First-principles data

## [Ti(C$_{2}$H$_{6}$O$_{7}$P$_{2}$)(H$_{2}$O)$_{4}$]+ in aqueous media, octahedral, doublet, ligand bound by 2 phosphoryl O, protonated at alcohol O and phosphoryl O ×2; ligand, in any protonation state: 1-hydroxyethane-1,1-diphosphonate
ωB97M-V/SMD//B3LYP-D4 with no outer waters results
IAO partial charge of Ti: 1.44 e
intrinsic atomic orbital charge on the 1-hydroxyethane-1,1-diphosphonate ligand: -1.20 e
mean IAO charge of the aqua ligands: 0.19 e
maximum hydrogen IAO charge: 0.449 e
electron spin population at the titanium centre: 0.97

## neutral complex [Ti(C$_{6}$H$_{13}$NO$_{3}$)(OH)$_{2}$] in water, distorted octahedral, singlet, ligand bound by 2 alcohol O, 1 alcohol OH and 1 amine N, protonated at coordinated alcohol O; ligand, in any protonation state: triethanolamine
ωB97M-V/SMD//B3LYP-D4 with no outer waters results
IAO partial charge of Ti: 1.41 e
intrinsic atomic orbital charge on the triethanolamine ligand: -0.54 e
average IAO charge per hydroxide ligand: -0.44 e
maximum hydrogen IAO charge: 0.416 e